Calculated properties

[r²SCAN] tetragonal Ti-Mn-Cu compound Ti5Mn4Cu in No. 123 (remark: the magnetic order is undecided): net magnetic moment μ = 0.0 Bohr magnetons per atom
[r²SCAN+rVV10] Heusler Co2NbAl in Fm-3m, (111) surface: work function φ = 4.6 eV